First-principles data

With r2SCAN, we obtain for Ba7Ta6S21 (space group C2/c) a formation energy of -1.76 eV per atom.